First-principles data

1. HfO₂ (#62): r²SCAN formation energy -3.80 eV/atom; vs experiment: HfO2 (monoclinic, P21/c): formation enthalpy = -1144.7 kJ/mol (298 K)
2. Mn₃O₂F₂ (#5): r2SCAN+U formation energy -2.32 eV/atom
3. NaIrSi₃ (#107): r²SCAN formation energy -0.28 eV/atom
4. MnPSe₃ (#148): r2SCAN+rVV10 formation energy -0.50 eV/atom